First-principles data

LiAlO2 (space group I41/amd), neutral O vacancy, 40-atom cell, from the pure elements
functional: r2SCAN
defect formation energy: 7.5 eV

calcium iridium gold germanide Ca2Ir3AuGe4 (space group P-4m2), neutral point defect Va(Ge) (site 2 of 3), 40 atoms per supercell, pure elements as reference
functional: PBEsol
defect formation energy: 2.1 eV

intermetallic TaW2Mo (space group Imm2), (010)-oriented surface, 4.5 Å thick layer
functional: PBEsol
vacuum work function: 4.6 eV

nickel indium phosphide Ni8In2P (space group P4/mmm), point defect S(P), site fraction 1/4
functional: HSE06
near-Fermi-level density of states (DOS, window half-width ≈ 0.4 eV): 0.349 states/eV per atom

intermetallic NbMo4 (space group Fmmm), (010)-oriented surface, 6.7 Å thick layer
functional: HSE06
near-Fermi-level density of states (DOS, window half-width ≈ 0.2 eV): 0.698 states/eV per atom

intermetallic V2PtNi8 (space group C2/m)
functional: SevenNet-l3i5 (machine-learned potential)
G_Hill: 65.13 GPa
Hill-averaged Young's modulus: 178.3 GPa
Hill-averaged Poisson ratio: 0.368
polycrystalline longitudinal sound velocity: 5.571 km s⁻¹
v_t (polycrystal): 2.542 km s⁻¹
Debye temperature from elastic constants: 378.2 K

GaAl4As2Sb3 (space group Cm), (010) surface, 8.4 Å film
functional: PBEsol
γ_surf: 0.6 J/m^2

V2WCr3 (space group Cmmm)
functional: HSE06
near-Fermi-level density of states (DOS, window half-width ≈ 0.2 eV): 0.475 states/eV per atom

Pb3SSe2 (space group C2/c)
functional: PBEsol
remark: without LO-TO splitting
highest-frequency Γ mode without LO–TO splitting: 184 1/cm

indium selenide In5Se6 (space group C2/m), point defect Ga(In) (site 2 of 3), site fraction 1/15
functional: r2SCAN
cell parameter a: 6.956 Å
b lattice parameter: 12.04 Å
unit cell dimension c: 7.087 Å
average nearest-neighbor distance at the 6-coordinate dopant site: 2.746 Å
relative change in volume per atom: -1.399 %

YAlCO (space group R-3m), (11-20) surface, 8.6 Å film
functional: HSEsol
electron affinity (EA): 2.2 eV

BaCuP2O7 (space group P-1), point defect Lu(Ba), site fraction 1/4
functional: HSE06
remark: doubtful
calculated largest energy gap near the Fermi level: 2.395 eV

ordered PbS0.75Se0.25 (space group Pmmn)
functional: PBEsol
volume per atom: 26 Å³/atom

KTlO2 (space group R-3m), In substituting for Tl, 1 in 13
functional: LDA
remark: doubtful: it includes the strain energy of another functional's geometry
substitution energy: -2.2 eV

Y6CSe3S2 (space group C2/m)
functional: HSE06
remark: doubtful: it includes the strain energy of another functional's geometry
ΔE_f: -1.9 eV per atom

Sn3S4Se2, As substituting for Se in a sheet, 25% As
functional: r2SCAN
remark: doubtful
total spin magnetic moment of the cell: 0.333 μ_B
maximum site-projected spin moment: 0.080 μ_B